Calculated properties

We ran vdW-DF on Cu2 In1 La1 O4 in P2/m (remark: doubtful: it includes the strain energy of another functional's geometry) and found that its E_mix (ref. LaCuO₂ and InCuO₂, both R-3m) is 63.84 meV per atom.
When Br6 Hf1 Mn1 in R-3 is calculated with LDA, the total magnetic moment per atom is 0.62 μB per atom.
We ran HSE on Ba2ZrHfO6 in Fm-3m and found that its atomic volume is 14.6 A^3/atom.
We ran GGA-PBEsol on La1 Si2 Zn2 in P4/mmm and found that its calculated electronic band gap is 0.00 eV.
We ran HSE on Al2 As4 Mg1 Sn1 in I-42m and found that its atomic volume is 25.1 A^3/atom.
We ran EAM (force field) on ZrTiMoCu in F-43m and found that its min. optical phonon freq. at Γ (imag. as negative) is 195.0 1/cm.
We ran r²SCAN on Mg3 O8 Sb2 in R-3m (remark: doubtful) and found that its m_h* (harmonic average over directions) is 0.997 m0.
When Cu1 Ir4 Pd5 in P2/m is calculated with r²SCAN, the ρ is 15.84 g/cc, the average nearest-neighbor distance is 2.683 angstrom, the unit-cell parameter a is 4.723 angstrom, the cell parameter along the b axis is 2.737 angstrom, the c-axis lattice parameter is 11.17 angstrom and the conventional unit-cell parameter β is 97.94 deg.
When Hg5 Mg1 S3 Se3 in P3m1 is calculated with HSE, the ΔE_f is -0.48 eV atom⁻¹.
We ran BEEF-vdW on Ca4N2BrI in R-3m and found that its atomic volume is 22.4 A^3/atom.
When chalcopyrite magnesium silicon arsenide is calculated with PET-MAD-S 1.6+D3(BJ) (machine-learned potential), the atomic volume is 23.1 A^3/atom.
We ran HSE on C1 F2 N2 Sr2 in P-3m1 (+1% uniaxial strain parallel to [1-100]) and found that its min. optical phonon freq. at Γ (imag. as negative) is 71.89 1/cm.
When LiYNiSi in F-43m is calculated with rSCAN, the electron band mass is 0.63 m0.
When NaZnAsO₄ (sodium zinc arsenate) in I-4 is calculated with RPA@r²SCAN, the ΔE_f is -1.78 eV atom⁻¹.
We ran HSE on Cs1 Na1 Te1 in P4/nmm and found that its highest phonon frequency at q = 0 for the cell used in the calculation is 176.0 1/cm.
When Ag1 Cs3 K2 Sb2 in R-3m (-3% biaxial strain parallel to (0001)) is calculated with GGA-PBEsol, the calculated direct band gap is 1.538 eV.
We ran HSE on As1 Cd1 Sb1 Sn1 in Cc (remark: doubtful: it includes the strain energy of another functional's geometry) and found that its ΔE_f is -0.14 eV atom⁻¹.
When Ta2 Ti1 W2 in C2/m is calculated with HSE, the DOS within ~0.2 eV of E_F is 0.730 states/eV per atom.
We ran MACE-MPA-0 (machine-learned potential) on Cd2As2O7 in C2/c and found that its highest phonon frequency at q = 0 for the cell used in the calculation is 877.5 1/cm.
When Al1 Cu2 Ni1 in P4/mmm is calculated with TM, the calculated electronic band gap is 0.00 eV.
We ran B3LYP on Ba2 Bi1 O6 Os1 in R-3 (-0.75% uniaxial strain parallel to [1-100]) (remark: not the ground state) and found that its total magnetic moment per atom is 0.30 μB per atom.
When CsKBr2 in R-3m (at 3 GPa) is calculated with r²SCAN, the min. optical phonon freq. at Γ (imag. as negative) is 78.00 1/cm.
When Rh1 Ru1 Si2 Sr2 in P-4m2 is calculated with PBEsol+DMFT, the maximum dynamically screened moment of a d shell in the paramagnetic state is 0.073 Bohr magnetons, the largest instantaneous d-shell moment m_inst is 1.385 Bohr magnetons and the quasi-particle mass in units of the bare band mass is 1.031.
When Hg3 S2 Se1 in Imm2 is calculated with GGA-PBEsol, the atomic volume is 26.5 A^3/atom.